First-principles data

When the anti-CdI2-type Ta2C (10-10) surface (5.4 Å film) is calculated with PET-OMat-S (machine-learned potential), the specific surface energy is 3.14 J/m2.
We ran DFT-LDA on the Sc (111) surface (space group Fm-3m) (5.4 Å film) and found that its specific surface energy is 1.43 J/m2.